First-principles data

| Crystal | Symmetry | System | Theory | Remark | Result |
|---|---|---|---|---|---|
| reaction AlH2(PH3)⁺(g) → AlH2⁺(g) + PH3(g) | - | - | ωB97M-V//ωB97X-D3(BJ) | not checked against measurements | dissociation energy at 0 K 1.67 eV |
| substitutional Cl on the S site in freestanding 1T-PtS2 monolayer | - | - | dielectric-dependent range-separated hybrid r²SCAN | such values missed their lab check | transition level above valence band (+1/0) 1.56 eV; transition level below conduction band (+1/0) 1.60 eV; transition level relative to the vacuum level (+1/0) -5.70 eV; transition level above valence band (0/-1) 2.61 eV; transition level below conduction band (0/-1) 0.55 eV; transition level relative to the vacuum level (0/-1) -4.66 eV |
| the gas-phase reaction SiH2Br2 + NH3 → SiH2Br(NH2) + HBr | - | - | ωB97M-V//PBE0-D3(BJ) | not checked against measurements; the barrier from the reactants' complex may be much higher | activation enthalpy at 298 K (one step, from separated reactants) 23.9 kJ/mol; Gibbs energy of activation at 298 K and 1 bar (one step, from separated reactants) 69 kJ/mol; Gibbs energy of activation at 500 K and 1 bar (one step, from separated reactants) 100 kJ/mol; Gibbs energy of activation at 700 K and 1 bar (one step, from separated reactants) 132 kJ/mol |
| Cl adsorbed on clean InP(110), coverage 12.2 nm⁻² | - | surface area of 1.47 nm² per cell | RPBE//r²SCAN+rVV10 | a rebuilt layer, which a real surface needn't reach; r2SCAN+rVV10 missed its lab check on level shifts | shift of the vacuum level from the unmodified surface (against the potential deep in the slab) 1.53 eV |
| a free-standing (101) film of 5 cation layers cut from tetragonal (P42/nmc) ZrO2 | - | indexed on a 3.6 × 3.6 × 5.2 Å cell, bare | one-shot HSE06 on r²SCAN+rVV10 orbitals and geometries | this method missed its lab check; the k-mesh can miss a band edge | ionisation energy (from the bulk band edge, mean of both faces) 8.30 eV |
| amorphous phase of In-Ga-Zn-O with 5:1:6 cation stoichiometry | - | O atom (bonded to 1 In, 1 Ga and 1 Zn; 3.04 Å from the defect) at interstitial H (charge +1; as a hydroxyl; nearest metals Zn at 2.6 Å, In at 2.7 Å, In at 2.7 Å, In at 2.9 Å and Zn at 2.9 Å) | LAK on r²SCAN geometries | such values missed their lab check; a learned potential made the glass | quadrupole coupling C_Q of ¹⁷O 4.47 MHz |
| orthorhombic SrNi5P3 | Cmcm | cell edges ordered a < c < b | r2SCAN meta-GGA | - | lattice constant a 3.588 Å; lattice constant b 11.675 Å; lattice constant c 11.520 Å |
| hydroxylated SiO2(101) in the α-cristobalite phase with 4.9 single (Q³) silanol sites per nm² | - | reaction OH* + BuSH → SBu* + H2O (BuSH = butanethiol), A = 1.63 nm² per cell | optB88-vdW//r²SCAN+rVV10 | not checked against measurements; the gaseous product is hardly bound there | reaction energy (from the separated reactants to the adsorbed products) 0.33 eV |
| Cl at the 70° (10 -6 -4 1)/(8 -6 -2 -9) asymmetric GB in hcp Ru | - | lowest-lying configuration found, 7.94 solute atoms nm⁻² | RPBE | not checked against measurements; the solute changed the boundary's structure; a lower structure may exist | segregation energy from its most stable site in bulk Ru (negative if bound) (mean per solute atom) -3.82 eV |
| gas-phase reaction Si(CH3)2(N(CH3)2)2 + cyclo[NHSiH2NHSiH2] → Si(CH3)2(N(CH3)2)(cyclo[NSiH2NHSiH2]) + HN(CH3)2 | - | second reactant: a molecular model of a silazane ring of two Si; surface modeled: silicon nitride | ωB97X-D3(BJ) | - | Si-N distance (new bond in the first product) 1.72 Å; Si-N Mayer bond order (new bond in the first product) 1.06; Hirshfeld charge on the Si at the reaction site in the first product 0.45 e; H-N distance (new bond in the second product) 1.01 Å; H-N Mayer bond order (new bond in the second product) 0.98 |
| Ni adatom on free-standing 1H-phase MoS2 monolayer under 6% biaxial tension with a top-face and a bottom-face S vacancy placed as close as possible | - | - | HSE06+rVV10 on r²SCAN+rVV10 geometries | the same calculation in r2SCAN+rVV10 missed its lab check; the saddle is unconfirmed; a lower path may be missing | energy relative to the free atom (at the transition state for passing through) -4.50 eV; energy relative to an adatom on the pristine sheet (at the transition state for passing through) -1.91 eV |
| alpha-Ti | P6_3/mmc | substitutional W atom | DFT (PBEsol) | this method missed its lab check | change in formation energy at a hydrostatic volume change of -1.5% -19 meV; change in formation energy at a hydrostatic volume change of +1.5% 21 meV; change in formation energy at -2% biaxial strain in the (001) plane -76 meV; change in formation energy at +2% biaxial strain in the (001) plane -2 meV; change in formation energy at -1% strain under uniaxial stress along [100] in the most favourable orientation -53 meV; change in formation energy at +1% strain under uniaxial stress along [100] in the most favourable orientation -58 meV |
| a-In-Ga-Zn-O (In:Ga:Zn = 2:1:3) containing an H_i defect | - | simulation cell of 162 atoms, sample ID 3 | r2SCAN meta-GGA | a learned potential made the glass; the activation energy is too high, to judge by measurements | long-range migration barrier from the deepest site (charge +1) 1.18 eV |
| freestanding Hf0.5Zr0.5O2 membrane with (100) faces and 6 cation layers, derived from the tetragonal P42/nmc polymorph | - | hkl relative to a 3.6 Å × 3.6 Å × 5.2 Å cell, alternating Hf and Zr cation planes, unpassivated | r²SCAN on r²SCAN+rVV10 geometries | not checked against measurements; the film left that phase as it relaxed, and what it became depends on the search | excess energy per surface area (mean of both faces, relative to the crystal) 1.288 J/m²; energy relative to the bulk monoclinic (P21/c) phase 610.8 meV per cation; magnitude of the difference between its faces' vacuum levels 0.00 eV |
| gas-phase dissociation HfF4(thf) → HfF3(thf) + F | - | thf: tetrahydrofuran | B2GP-PLYP-D3(BJ)//ωB97X-D3(BJ) | not checked against measurements | bond dissociation energy at 0 K 7.02 eV |
| MoOCl(ads) → MoCl(ads) + O(ads) on Mo(110) at an O precoverage of 10.7 nm⁻² | - | in-plane cell area 1.12 nm² | harmonic transition-state theory on RPBE//rev-vdW-DF2 | the layer rearranges into a higher form than its reference, and a lower one may exist; the layer has a lower arrangement that the search missed; the barrier may be too high, as the path starts above the reactants' lowest state; the saddle has no imaginary mode on a rigid slab; may be too fast, as any rise to the separated fragments isn't counted | log10 of the forward rate constant in s⁻¹ (200 °C) 1.9; log10 of the forward rate constant in s⁻¹ (300 °C) 3.9; log10 of the forward rate constant in s⁻¹ (400 °C) 5.3 |